{"compound": "CaIn2PbBr6", "space_group": "R3", "system": "-3% uniaxial strain along [0001]", "method": "r2SCAN+SOC", "computed band gap Eg [eV]": 2.76}